Computed values

one-shot HSE06 on r2SCAN+rVV10 orbitals and geometries gives a free-standing (101) film of 6 cation layers cut from tetragonal (P42/nmc) ZrO2 (indexed on a 3.6 × 3.6 × 5.2 Å cell, bare, doped with 1 Ta for Zr and 1 N for O per 45 Å² cell, dopants in the second cation layer) (remark: not checked against measurements; the k-mesh can miss a band edge) an ionization energy of the surface near the dopants of 7.08 eV, an ionization energy at the surface far from the dopants of 7.89 eV, an EEA at the dopant-side face of 2.12 eV, an EEA at the face opposite the dopant side of 2.93 eV and a theoretical VBM–CBM gap (counting any surface states) of 5.0 eV.
RPBE molecular dynamics predicts that one impact of a neutral 25 eV Ne atom on amorphous Si₃N₄ with NH₂ and NH (rearranged configuration) (incident along the normal, aimed at a point 0.1 Å from the highest Si atom, on a line that passes 0.60 Å from H 0.7 Å above the top and 0.66 Å from N at the top, slab at 0 K) (remark: not checked against measurements; one trajectory, not a mean; a learned potential made the glass) has a kinetic energy retained by the reflected neon of 2.61 eV and a fraction of incident energy retained by the reflected Ne of 10.4 %.
r2SCAN+rVV10 gives one Kr atom in non-crystalline Al₂SiO₅ (at one cell's bottleneck, in a ring of 4 Al, 2 Si and 6 O atoms, centred 1.93 Å from the nearest atom of the undisturbed glass, closest contact Kr to O 2.62 Å, at the transition state) (remark: a learned potential made the glass; bonds of the glass change; one of the path's saddles is unconfirmed, so the barrier may be too low) a largest harmonic wavenumber of the guest species with the host immobilized of 210 cm^-1 and a 2nd largest harmonic wavenumber of the guest species with the host immobilized of 180 cm^-1.
r2SCAN+rVV10 with PBEsol's Born charges and ε∞ predicts that Zn-alloyed rock-salt MgO containing 1 Zn in place of Mg per 16 formula units (stress-free, space group Im-3m, pseudocubic axes a ≤ b ≤ c, single domain at 0 K and fixed strain) (remark: not checked against measurements; r2SCAN+rVV10 misses the rise in permittivity seen in real (Be,Mg)O films) has an effective k value along c over ±1 MV/cm of 9.96, a field-induced polarization at 1 MV/cm along the c axis of 0.79 μC/cm2 and a stored energy density at 1 MV/cm along the c axis of 0.40 J/cm³.
r²SCAN predicts that rhenium on the aluminum site in Ti₂AlN [P6₃/mmc] has a q_Bader(Re) of -2.86 e, a local magnetic moment on Re of 0 Bohr magnetons, an Ω_rel of -2.0 Å3, a minimum Re-Ti distance of 2.79 Å and a minimum Re-Al distance of 2.91 Å.
r2SCAN+rVV10//rev-vdW-DF2 predicts that CH₃NCCH₂* → CH₂CNCH₂* + H* on Al/Cu-terminated η2-CuAl(001) (axes b < c < a) (remark: not checked against measurements) has a ΔEr (each adsorbed species calculated separately) of 0.60 eV.
harmonic transition-state theory on r2SCAN+rVV10//rev-vdW-DF2 predicts that the reaction Ir(EtCp)(chd)* + O* → Ir(EtCp)* + cyclo[CH(O)CHCH2CH2CHCH]* on Ir(100) (chd: 1,3-cyclohexadiene) (remark: the same calculation in rev-vdW-DF2 missed its lab check on barriers; the path may rise further; only an estimate, as no saddle converged) has a 300 °C reverse rate constant per site at unit coverages, log10(k/s⁻¹) of -34.0.
r2SCAN on HSE06 geometries predicts that a defect pair of hafnium on the zirconium site and nitrogen on the oxygen site in monoclinic ZrO₂ (charge +2, spin 1/2, on the O site with 3 Zr at a mean 2.09 Å, about C1 symmetry, nucleus: O with 3 Zr at 2.07 to 2.17 Å, 2.63 Å from the atom with the most spin) has a ¹⁷O NQCC of 0.47 MHz and a Voronoi spin population of the atom of 0.032 electrons.
HISS predicts that a defect pair of boron on the silicon site and magnesium on the silicon site in 4H-SiC (both defects at cubic (k) sites of the Si sublattice, net magnetic moment 2 μB when the charge is +1 and 3 μB when it is 0) (remark: the spin is unsure; a lower electronic state was found; such values missed their lab check) has a PL FWHM (0 K, electron capture, initial charge +1) of 0.31 eV.
DD-PBE0 on r2SCAN geometries predicts that Rh interstitial in a-Ta₂O₅ (averaged over cells with only the lowest-energy site of each counted) (remark: not checked against measurements; a learned potential made the glass) has a (+3/+2) triple donor level above the valence band of 2.70 eV, a (+2/+1) double donor level above the valence band of 3.11 eV and a (+1/-1) transition level above the valence band of 3.87 eV.
r²SCAN predicts that an O atom (bonded to 3 In and 1 Zn at 2.01 to 2.36 Å) in amorphous indium gallium zinc oxide with an atomic ratio of In:Ga:Zn = 5:1:3 (defect-free quenched configuration #6) (remark: such values missed their lab check; a learned potential made the glass) has a ¹⁷O quadrupolar coupling constant C_Q of -2.90 MHz and an electric-field-gradient (EFG) asymmetry η of 0.51.
HSE06 ΔSCF on r2SCAN geometries gives an In atom (neighbours O at 2.05, 2.06, 2.11 and 2.23 Å; H at 2.10 Å; nearest metal In at 3.30 Å; 2.1 Å from the defect) at an O vacancy holding two H (charge +2; as one H on metal and a hydroxyl; the missing O was bonded to 4 In; nearest metals In at 2.2 Å, In at 2.2 Å, In at 2.2 Å, In at 2.7 Å and In at 3.8 Å) in a-InGaO (In:Ga = 3:1) (remark: not checked against measurements; a learned potential made the glass; without the cell's charged background, about 0.2 eV higher per unit of positive charge) an In 3d binding energy relative to the average for indium in the defect-free film of 0.62 eV.
collision-limit rate theory on ωB97M-V//ωB97X-D3(BJ) predicts that the gas-phase ligand exchange Cu(P(CH3)3)Cp + AlCl3 → Cu(P(CH3)3)Cl + AlCpCl2 (remark: not checked against measurements; no saddle was found, and the real rate may be far lower; the pair may be trapped as a complex) has an upper bound on log10(reaction probability per collision) at 100 °C (high-pressure limit) of -0.2, an upper bound on log10(reaction probability per collision) at 200 °C (high-pressure limit) of -0.2, an upper bound on log10(reaction probability per collision) at 300 °C (high-pressure limit) of -0.2 and an upper bound on log10(reaction probability per collision) at 400 °C (high-pressure limit) of -0.2.
PBEsol predicts that Ge [P63/mmc] (hexagonal-diamond structure) has a unit-cell parameter a of 3.997 Å and a cell length c of 6.593 Å.
HSE06 predicts that H interstitial near Si₃N₄ on both polar faces of Al₀.₂₅Ga₀.₇₅N (2.0 Å into the amorphous Si3N4 from interface 2, the N face, (000-1), of Al0.25Ga0.75N against Si3N4, bonded to 1 N at charge +1, bonded to 1 N at charge -1, Fermi level at the VBM of Al0.25Ga0.75N, against H2 molecules) (remark: one site in one model; includes a wider rearrangement of the stack; the defect moves or rebonds away from this site; the H stays a proton, with its electrons on the stack's own atoms; not converged with the cell's size; not checked against measurements) has a ΔHf (q = -1) of 1.37 eV.
optB88-vdW//rev-vdW-DF2 predicts that the reaction Sc(Me-amd)(Cp)* → Sc(Cp)* + Me-amd* on Sc/Si-terminated ScSi(010) (axes c < a < b) (Me-amd: N,N'-dimethylacetamidinate) (remark: this method puts whole depositions too far uphill) has a ΔEr (each adsorbed species calculated separately) of 1.40 eV.
B2GP-PLYP-D3(BJ)//ωB97X-D3(BJ) gives the gas-phase dissociation TeMe(NHtBu) → Te(NHtBu) + CH3 (remark: not checked against measurements) a D_0 of 2.06 eV.
PBE0-D4//rev-vdW-DF2 gives solid Fe(C5F5)(C5H5) (C5F5 has SMILES Fc1c(F)c(F)[c-](F)c1F) (molecular crystal in the P21/m structure, primitive cell of 2 formula units) (remark: the same calculation in rev-vdW-DF2 missed its lab check on differences between like compounds) an electronic sublimation energy (no vibrational corrections) of 67.6 kJ/mol, an enthalpy change on sublimation at 298 K of 62.4 kJ/mol and a D4 dispersion correction to the static sublimation energy of 71.5 kJ/mol.
r²SCAN gives an O atom (bonded to 3 In at 2.05 to 2.09 Å) in a-InGaO (In:Ga = 2:1) (defect-free quenched configuration #3) (remark: such values missed their lab check; a learned potential made the glass) a ¹⁷O quadrupolar coupling constant C_Q of 5.57 MHz and an electric-field-gradient (EFG) asymmetry η of 0.54.
harmonic transition-state theory on rev-vdW-DF2 predicts that SiH₄* + Br* → SiH₃* + HBr* at the Si-terminated (110) facet of Mo₃Si with 7.4 Br per nm² already preadsorbed (A = 1.35 nm²) (remark: this method missed its lab check on clean surfaces' barriers; the layer rearranges into a higher form than its reference, and a lower one may exist; an adsorbed state may be short-lived; the barrier may be too high, as the path starts above the reactants' lowest state; only an estimate, as no saddle converged) has a 300 °C reverse rate constant per site at unit coverages, log10(k/s⁻¹) of -12.1.
rev-vdW-DF2 gives In in place of one Si atom 1.9 Å below the Co/Si-terminated CoSi2(110) surface a vertical offset of In above the highest atoms of the clean substrate of -1.77 Å, a deviation of the indium atom from the regular lattice position of 0.10 Å, a nearest-neighbor In–Co distance of 2.48 Å, a nearest-neighbor In–Si distance of 2.69 Å, a Bader net atomic charge Q(In) of 0.48 e and a Δr_max (host atoms) of 0.29 Å.
r²SCAN predicts that a Zn atom (bonded to 4 O; 2.41 Å from the defect) at interstitial H (charge -1; as a hydroxyl; nearest metals Zn at 2.4 Å, Zn at 2.4 Å, Zn at 2.5 Å, Zn at 2.6 Å and Ga at 2.7 Å) in amorphous Ga-Zn oxide (Ga:Zn = 1:1) (remark: such values missed their lab check; a learned potential made the glass; metals trap two of the electrons; includes a lasting rearrangement of the glass; the sign means little, as η is near 1) has a ⁶⁷Zn quadrupolar coupling constant C_Q of 15.5 MHz and an electric-field-gradient (EFG) asymmetry η of 0.96.
ωB97X-D3(BJ) predicts that the gas-phase protolysis SiH3N(CH3)2 + CH3SH → SiH2(N(CH3)2)(SCH3) + H2 has an activation entropy ΔS‡ at 298 K and 1 bar for the singlet pathway from isolated reactants of -170.5 J/(mol K) and a zero-point vibrational energy contribution to the enthalpy of activation from separated reactants along the singlet path of -2.0 kJ/mol.
optB88-vdW//rev-vdW-DF2 gives Ru(dmbd)(CO)3 adsorbed on Ru(10-15) precovered with 5.9 NH per nm² (1.69 nm² cell, dmbd: 2,3-dimethylbutadiene) (remark: the same calculation in rev-vdW-DF2 missed its lab check on clean surfaces; the layer rearranges into a higher form than its reference, and a lower one may exist; an adsorbed state may be short-lived; the search may have missed a lower arrangement of the layer) an adsorption energy, with more negative values meaning stronger binding of -3.05 eV.
r2SCAN on HSE06 geometries predicts that mercury at a substitutional site in cubic diamond (C) (charge 0, spin 1, about C2v symmetry, nucleus: C with 4 C at 1.49 to 1.57 Å, 1.49 Å from the atom with the most spin, mean of 4 alike) (remark: in a test radical the isotropic part was over 25% off the all-electron value) has a ¹³C isotropic hyperfine parameter a_iso of -9.70 MHz and a ¹³C anisotropic hyperfine parameter b (A∥ = a + 2b) of 0.70 MHz.
PBEsol predicts that the band of the antisymmetric stretch of H bonded to Si and Sn (one mode per cell) at the reacting site after the step SnH4(g) → SnH3* + H* (at neighbouring atoms of two dimers in one row (bare Si and bare Ge)) on clean, 2×1-reconstructed (001) face of silicon (simulation cell of 2.4 nm²) (remark: not checked against measurements; the product may have lower forms) has an IR intensity per cell with the field normal to the surface of 75 km/mol.
r²SCAN predicts that an O atom (bonded to 1 In and 3 Zn; 3.07 Å from the defect) at an O vacancy holding two H (charge +2; as one H on metal and a hydroxyl; the missing O was bonded to 2 In and 2 Zn; nearest metals Zn at 1.9 Å, Zn at 1.9 Å, In at 2.6 Å, In at 2.9 Å and Zn at 3.3 Å) in a-InZnO (In:Zn = 1:5) (remark: not checked against measurements; a learned potential made the glass; without the cell's charged background, about 0.2 eV higher per unit of positive charge; with the core hole its sign may differ) has an initial-state contribution to the O 1s binding energy shift from the average over O atoms in the defect-free film of 0.35 eV and an initial-state O 1s core-level shift (CLS) from the same atom's binding energy in the pristine structure of 0.03 eV.
r2SCAN+rVV10 gives a Si atom (bonded to 3 H and Si; 2.7 Å above the adsorbate-free surface's top heavy atom) of intact adsorbed Si2H6 on fluorinated monoclinic HfO₂(001) with 7.6 × 10¹⁴ bridging F atoms/cm² (adsorption density 0.95 nm⁻²) (remark: one of several forms of this termination; the surface is metastable, as it has a lower form) a shortest Si–H bond of 1.48 Å, a maximum Si–H bond length of 1.49 Å and a r(Si-Si) of 2.34 Å.
HSE06 gives a defect pair of fluorine on the oxygen site and lithium on the gallium site in monoclinic Ga₂O₃ (charge 0, spin 1/2, on the Ga site with 4 O at a mean 1.84 Å and the O site with 3 Ga at a mean 1.91 Å, about C1 symmetry, nucleus: Ga with 4 O at 1.83 to 1.86 Å, 3.33 Å from the atom with the most spin) (remark: the isotropic part lacks core polarization) an isotropic hyperfine parameter a(⁶⁹Ga) of -14.3 MHz and an anisotropic part (A∥ − a_iso)/2 of the ⁶⁹Ga hyperfine interaction of 0.49 MHz.
optB88-vdW//rev-vdW-DF2 predicts that the reaction Co(CH3CH(CH2)CH3)(tmeda)Cl* → Co(CH3C(CH2)CH3)(tmeda)Cl* + H* on Al/Co-terminated CoAl(110) (tmeda: tetramethylethylenediamine) (remark: the same calculation in rev-vdW-DF2 missed its lab check; a bond is so stretched that an adsorbate may be little more than its pieces; the barrier may be far too high, as the path may not begin at the reactant's lowest pose) has a barrier height from the adsorbed reactant to the transition state of 0.86 eV.
r2SCAN+rVV10 gives the band of the bend of OH bonded to two Al (the higher in wavenumber of 2 such; 5 modes per cell) at the reacting site before the step O-H* + RuCp2 → O-Ru(C5H5)* + CpH on hydroxylated α-Al₂O₃(0001) slab bearing 15.3 bridging OH per square nanometer of surface (simulation cell of 1.4 nm²) (remark: such values missed their lab check in r2SCAN+rVV10) a ν̃_harm of the band's lowest-wavenumber component of 901 cm^-1 and a maximum harmonic wavenumber among the band's modes of 963 cm^-1.
LAK on r2SCAN geometries gives Ge-doped BP (F-43m, 3.12% of B sites substituted, 1.3×10²¹ cm⁻³) (periodic dopants in the neutral charge state, lattice vectors of the r2SCAN-relaxed undoped host, spin-orbit effects omitted) (remark: the same calculation in HSE06 missed its lab check) an optical effective mass of the undoped host in the rigid-band approximation at the same electron concentration of 0.416 mₑ and a rigid-band unscreened plasma energy of the pristine host at equal electron density of 2.11 eV.